{"compound": "HfZrSn2Se8", "system": "free-standing 2D crystal", "method": "WC", "hole mass (harmonic mean over directions) [m_e]": 0.273}
{"compound": "m-ZrO2", "system": "uniaxial [001] strain of +1%", "method": "LDA", "remark": "doubtful", "hole mass (harmonic mean over directions) [m_e]": 2.646}
{"compound": "monoclinic W3MoIr2Cu2", "space_group": "Pm, No. 6", "system": "(010) biaxial strain, ε = +3%", "method": "PBEsol", "density of states within about 0.2 eV of the Fermi level [states/eV per atom]": 0.784, "energy relative to the unstrained cell [meV/atom]": 39.82, "mean in-plane stress, positive in tension [GPa]": 13.82}
{"compound": "AuInO3", "space_group": "C2/c", "method": "PBE", "mean electron mass [electron masses]": 1.03}
{"compound": "LiOsSi2O6", "space_group": "Fm-3m", "method": "PBE", "density of states within about 0.2 eV of the Fermi level [states/eV per atom]": 0.299}
{"compound": "orthorhombic Mn2Fe2PdNi3", "space_group": "Pmmm, No. 47", "system": "uniaxial [010] strain of +1.5%", "method": "r2SCAN", "net moment [μB per atom]": 2.03}
{"compound": "monoclinic Pd3HgCd3Sn", "space_group": "Pm, No. 6", "system": "(100) biaxial strain, ε = +2%", "method": "SevenNet-l3i5 (machine-learned potential)", "volume [Å³ per atom]": 19.4}
{"compound": "hcp Nb", "method": "PBE", "density of states within about 0.2 eV of the Fermi level [states/eV per atom]": 1.410, "mean Fermi velocity [10⁵ m/s]": 4.701}
{"compound": "tetragonal ZnO", "space_group": "P42/mnm, No. 136", "method": "PET-OMAD-S (machine-learned potential)", "lowest optical phonon at the zone centre (negative if imaginary) [cm⁻¹]": 50.23}
{"compound": "monoclinic Ti5CN4", "space_group": "C2/m, No. 12", "method": "PET-OMat-S (machine-learned potential)", "energy of formation [eV per atom]": -1.62}
{"compound": "Mn3Co2Ni", "space_group": "Cmmm", "method": "PET-OMat-S (machine-learned potential)", "remark": "without LO-TO splitting", "top optical phonon [cm⁻¹]": 279}
{"compound": "orthorhombic InAl3Sb4", "space_group": "Amm2, No. 38", "method": "PBEsol", "remark": "without LO-TO splitting", "top optical phonon [cm⁻¹]": 321}
{"compound": "monoclinic Sc5Al2P7", "space_group": "C2/m, No. 12", "method": "r2SCAN", "shortest distance from P to its first shell of neighbours [Å]": 2.482, "longest distance from P to its first shell of neighbours [Å]": 2.687}
{"compound": "Nb2CGa MAX phase", "method": "PBEsol", "density of states within about 0.2 eV of the Fermi level [states/eV per atom]": 0.420}
{"compound": "monoclinic CuInBr4", "space_group": "C2/m, No. 12", "system": "1 GPa", "method": "SevenNet-l3i5+D3(BJ) (machine-learned potential)", "volume [Å³ per atom]": 25.5}
{"compound": "TiCu", "space_group": "P-6m2", "method": "EAM (force field)", "remark": "doubtful: it relaxed to a cell whose proportions differ from the given one's by over 8%", "bulk modulus [GPa]": 97}
{"compound": "Sb4Se3Te3", "system": "sheet", "method": "HSE06", "calculated band gap [eV]": 0.98}
{"compound": "trigonal Mg3CdZn2Se6", "space_group": "P3m1, No. 156", "method": "r2SCAN", "mean electron mass [electron masses]": 0.16}
{"compound": "Ti5SnN6", "space_group": "C2/m", "method": "revPBE", "density of states within about 0.4 eV of the Fermi level [states/eV per atom]": 0.445}
{"compound": "Cd6ZnSTe6", "space_group": "Cm", "method": "Stillinger-Weber (force field)", "lowest optical phonon at the zone centre (negative if imaginary) [cm⁻¹]": 45.61}
{"compound": "monoclinic GaAl5As6", "space_group": "Cm, No. 8", "system": "uniaxial [100] strain of -2%", "method": "GFN1-xTB (tight binding)", "energy relative to the unstrained cell [meV/atom]": 2.231, "uniaxial stress, positive in tension [GPa]": -1.607}
{"compound": "monoclinic AlNbO4", "space_group": "P21/c, No. 14", "method": "PBE", "hole mass (harmonic mean over directions) [m_e]": 1.594}
{"compound": "rhombohedral PtCo3SiS2", "space_group": "R-3m, No. 166", "method": "MACE-MPA-0 (machine-learned potential)", "volume [Å³ per atom]": 13.6}
{"compound": "rhombohedral Y2Sc3Al2N7", "space_group": "R3m, No. 160", "method": "PET-MAD-S 1.6+D3(BJ) (machine-learned potential)", "shear modulus (Hill average) [GPa]": 143.1, "Young's modulus (Hill average) [GPa]": 345.0, "elastic constant C11 [GPa]": 377.2, "elastic constant C12 [GPa]": 123.3, "elastic constant C13 [GPa]": 76.77, "elastic constant C33 [GPa]": 447.4}